{"compound": "triclinic O10TaV3", "space_group": "P1, No. 1", "method": "r²SCAN", "average nearest-neighbor distance around V (CN = 6) [Å]": 1.918}
{"compound": "monoclinic FeO6Sc2V", "space_group": "P21/c, No. 14", "method": "r²SCAN", "average nearest-neighbor distance around V (CN = 6) [Å]": 1.996, "average nearest-neighbor distance around Fe (CN = 6) [Å]": 2.015}
{"compound": "orthorhombic CrHfN4VZr", "space_group": "Pmm2, No. 25", "method": "r²SCAN", "average nearest-neighbor distance around V (CN = 6) [Å]": 2.190}
{"compound": "monoclinic NbS6Se2Sn2V", "space_group": "Cm, No. 8", "method": "r²SCAN", "average nearest-neighbor distance around V (CN = 6) [Å]": 2.475, "average nearest-neighbor distance around Nb (CN = 6) [Å]": 2.516}
{"compound": "monoclinic NbO8V3", "space_group": "Pm, No. 6", "method": "r²SCAN", "average nearest-neighbor distance around V (CN = 6) [Å]": 1.971, "average nearest-neighbor distance around Nb (CN = 6) [Å]": 1.982}
{"compound": "TaV3Ir2Co4", "space_group": "Amm2", "method": "r²SCAN", "average nearest-neighbor distance around V (CN = 6) [Å]": 2.406}
{"compound": "VNbO4", "space_group": "C2/m", "method": "r²SCAN", "average nearest-neighbor distance around V (CN = 6) [Å]": 2.010}
{"compound": "monoclinic Fe4Ta4TiV3", "space_group": "P2/m, No. 10", "method": "r²SCAN", "average nearest-neighbor distance around V (CN = 6) [Å]": 2.437, "average nearest-neighbor distance around Ti (CN = 6) [Å]": 2.465}
{"compound": "monoclinic AlNb2TaV2", "space_group": "C2/m, No. 12", "method": "r²SCAN", "average nearest-neighbor distance around V (CN = 6) [Å]": 2.545, "average nearest-neighbor distance around Ta (CN = 6) [Å]": 2.589}
{"compound": "orthorhombic NiO2VZr6", "space_group": "Amm2, No. 38", "method": "r²SCAN", "average nearest-neighbor distance around V (CN = 6) [Å]": 2.755}
{"compound": "monoclinic S8SnTaV2", "space_group": "P2/m, No. 10", "method": "r2SCAN+D3(BJ)", "average nearest-neighbor distance around V (CN = 6) [Å]": 2.417}